Computed values

At the r²SCAN level, F6Li3Sc (space group #165) shows a CBM effective mass of 13.00 m0.